crystal & symmetry & system & functional & remark & result \\
\hline
β-Si$_{3}$N$_{4}$ & P6$_{3}$/m & Zr$_\text{Si}$, spin magnetic moments of 1 and 0 μB in charge states -1 and -2, respectively & HISS & such values missed their lab check & E$_{rel}$ (q = -1, from the q = -2 geometry) 1.68 eV; S$_{HR}$ in charge state -1, from the geometry of charge state -2 33; effective vibrational quantum ħΩ at charge -1 along the generalized coordinate Q between charge states -1 and -2 47 meV; E$_{rel}$ (q = -2, from the q = -1 geometry) 1.20 eV; S$_{HR}$ in charge state -2, from the geometry of charge state -1 23; effective vibrational quantum ħΩ at charge -2 along the generalized coordinate Q between charge states -1 and -2 47 meV \\
HfO2 & Pca21 & Lu on Hf's site, net spin 1 μB at charge 0 and 0 μB at charge -1 & HISS & the same atoms are lower as another defect; such values missed their lab check & E$_{rel}$ (q = 0, from the q = -1 geometry) 1.20 eV; S$_{HR}$ in charge state 0, from the geometry of charge state -1 38; effective vibrational quantum ħΩ at charge 0 along the generalized coordinate Q between charge states 0 and -1 26 meV; E$_{rel}$ (q = -1, from the q = 0 geometry) 1.42 eV; S$_{HR}$ in charge state -1, from the geometry of charge state 0 43; effective vibrational quantum ħΩ at charge -1 along the generalized coordinate Q between charge states 0 and -1 28 meV \\
α-quartz SiO$_{2}$ & P3$_{2}$21 & Li$_\text{i}$, spin magnetic moments of 0 and 1 μB in charge states +1 and 0, respectively & HISS & one charge is never the lowest (negative U); such values missed their lab check & E$_{rel}$ (q = +1, from the q = 0 geometry) 3.31 eV; S$_{HR}$ in charge state +1, from the geometry of charge state 0 88; effective vibrational quantum ħΩ at charge +1 along the generalized coordinate Q between charge states +1 and 0 35 meV; effective vibrational quantum ħΩ at charge 0 along the generalized coordinate Q between charge states +1 and 0 38 meV; emission FWHM at 0 K for hole capture in charge state 0 0.84 eV \\
4H-SiC & - & F$_\text{C}$, C_k site, net magnetic moment 1 μB when the charge is +2 and 0 μB when it is +1 & HSE06 & one charge is never the lowest (negative U); such values missed their lab check & E$_{rel}$ (q = +2, from the q = +1 geometry) 1.06 eV; S$_{HR}$ in charge state +2, from the geometry of charge state +1 38; effective vibrational quantum ħΩ at charge +2 along the generalized coordinate Q between charge states +2 and +1 26 meV; E$_{rel}$ (q = +1, from the q = +2 geometry) 0.72 eV; S$_{HR}$ in charge state +1, from the geometry of charge state +2 20; effective vibrational quantum ħΩ at charge +1 along the generalized coordinate Q between charge states +2 and +1 33 meV \\
Si-I & - & Ge$_\text{i}$, net magnetization 1 μB (q = +1), 0 μB (q = 0), metastable geometry for q = 0 & r2SCAN & one charge is never the lowest (negative U); from an extrapolated curve; such values missed their lab check & E$_{rel}$ (q = 0, from the q = +1 geometry) 0.20 eV \\
wurtzite GaN & P6$_{3}$mc & Pb$_\text{Ga}$, spin magnetic moments of 0 and 1 μB in charge states +1 and 0, respectively & r2SCAN & such values missed their lab check & E$_{rel}$ (q = +1, from the q = 0 geometry) 0.64 eV; S$_{HR}$ in charge state +1, from the geometry of charge state 0 9.4; effective vibrational quantum ħΩ at charge +1 along the generalized coordinate Q between charge states +1 and 0 63 meV; effective vibrational quantum ħΩ at charge 0 along the generalized coordinate Q between charge states +1 and 0 54 meV; emission FWHM at 0 K for hole capture in charge state 0 0.48 eV \\
bixbyite In$_{2}$O$_{3}$ & - & Ni$_\text{In}$, at the In site with 6 O neighbors (average distance 2.18 Å), spin moment 1 μB in the 0 charge state and 2 μB in the -1 charge state & HSE06 & such values missed their lab check & E$_{rel}$ (q = 0, from the q = -1 geometry) 0.96 eV; S$_{HR}$ in charge state 0, from the geometry of charge state -1 22; effective vibrational quantum ħΩ at charge 0 along the generalized coordinate Q between charge states 0 and -1 40 meV; E$_{rel}$ (q = -1, from the q = 0 geometry) 1.18 eV; S$_{HR}$ in charge state -1, from the geometry of charge state 0 30; effective vibrational quantum ħΩ at charge -1 along the generalized coordinate Q between charge states 0 and -1 36 meV \\
monoclinic ZrO$_{2}$ & - & Rh$_\text{Zr}$, spin magnetic moments of 1 and 0 μB in charge states 0 and -1, respectively & r2SCAN & such values missed their lab check & E$_{rel}$ (q = 0, from the q = -1 geometry) 0.70 eV; S$_{HR}$ in charge state 0, from the geometry of charge state -1 12; effective vibrational quantum ħΩ at charge 0 along the generalized coordinate Q between charge states 0 and -1 49 meV; E$_{rel}$ (q = -1, from the q = 0 geometry) 0.76 eV; S$_{HR}$ in charge state -1, from the geometry of charge state 0 13; effective vibrational quantum ħΩ at charge -1 along the generalized coordinate Q between charge states 0 and -1 50 meV \\
α-Al2O3 & R-3c & Cr on Al's site, net spin 4 μB at charge -1 and 5 μB at charge -2 & DD-r2SCAN & such values missed their lab check & E$_{rel}$ (q = -1, from the q = -2 geometry) 1.86 eV; S$_{HR}$ in charge state -1, from the geometry of charge state -2 41; effective vibrational quantum ħΩ at charge -1 along the generalized coordinate Q between charge states -1 and -2 39 meV; E$_{rel}$ (q = -2, from the q = -1 geometry) 1.82 eV; S$_{HR}$ in charge state -2, from the geometry of charge state -1 49; effective vibrational quantum ħΩ at charge -2 along the generalized coordinate Q between charge states -1 and -2 32 meV \\
InGaZnO$_{4}$ & P2/m & Vac$_\text{O}$–Ga$_\text{Zn}$ center, ordered cations, at the O site with nearest neighbours 3 In + 1 Zn (d$_{avg}$ = 2.12 Å), spin moment 0 μB in the +3 charge state and 1 μB in the +2 charge state & DD-r2SCAN & one charge is never the lowest (negative U); the pair isn't bound at some charges; from an extrapolated curve; such values missed their lab check & E$_{rel}$ (q = +2, from the q = +3 geometry) 0.84 eV; S$_{HR}$ in charge state +2, from the geometry of charge state +3 31 \\
C & Fd$\bar{3}$m & Vac$_\text{C}$, spin magnetic moments of 0 and 1 μB in charge states +2 and +1, respectively & DD-r2SCAN & such values missed their lab check & E$_{rel}$ (q = +2, from the q = +1 geometry) 0.13 eV; S$_{HR}$ in charge state +2, from the geometry of charge state +1 1.2; effective vibrational quantum ħΩ at charge +2 along the generalized coordinate Q between charge states +2 and +1 101 meV; E$_{rel}$ (q = +1, from the q = +2 geometry) 0.12 eV; S$_{HR}$ in charge state +1, from the geometry of charge state +2 1.2; effective vibrational quantum ħΩ at charge +1 along the generalized coordinate Q between charge states +2 and +1 102 meV \\
zinc-blende SiGe & F-43m & Cd on Si's site, an ordered alloy, net spin 2 μB at charge 0 and 1 μB at charge -1 & DD-r2SCAN & the spin is unsure; such values missed their lab check & E$_{rel}$ (q = 0, from the q = -1 geometry) 0.06 eV; S$_{HR}$ in charge state 0, from the geometry of charge state -1 4.4; effective vibrational quantum ħΩ at charge 0 along the generalized coordinate Q between charge states 0 and -1 13 meV; E$_{rel}$ (q = -1, from the q = 0 geometry) 0.09 eV; S$_{HR}$ in charge state -1, from the geometry of charge state 0 4.7; effective vibrational quantum ħΩ at charge -1 along the generalized coordinate Q between charge states 0 and -1 18 meV \\
wurtzite AlN & P6$_{3}$mc & Vac$_\text{Al}$–Y$_\text{Al}$ center, spin magnetic moments of 3 and 2 μB in charge states 0 and -1, respectively & HSE06 & the spin is unsure; such values missed their lab check & E$_{rel}$ (q = 0, from the q = -1 geometry) 0.52 eV; S$_{HR}$ in charge state 0, from the geometry of charge state -1 9.8; effective vibrational quantum ħΩ at charge 0 along the generalized coordinate Q between charge states 0 and -1 40 meV; E$_{rel}$ (q = -1, from the q = 0 geometry) 0.50 eV; S$_{HR}$ in charge state -1, from the geometry of charge state 0 9.4; effective vibrational quantum ħΩ at charge -1 along the generalized coordinate Q between charge states 0 and -1 40 meV \\